r2SCAN meta-GGA run on tetragonal silicon(IV) oxide (P41212), α-cristobalite structure, in tension along [001], other stresses relaxed (remark: past the first instability in r2SCAN) finished: distance between the Si-O neighbours that the load stretches most (at 30% tensile strain) = 1.648 Å, distance between the Si-O neighbours that the load stretches most (at 32.5% tensile strain) = 1.657 Å, distance between the Si-O neighbours that the load stretches most (at 35% tensile strain) = 1.666 Å, distance between the Si-O neighbours that the load stretches most (at 37.5% tensile strain) = 1.677 Å, distance between the Si-O neighbours that the load stretches most (at 40% tensile strain) = 1.686 Å, distance between the Si-O neighbours that the load stretches most (at 42.5% tensile strain) = 1.698 Å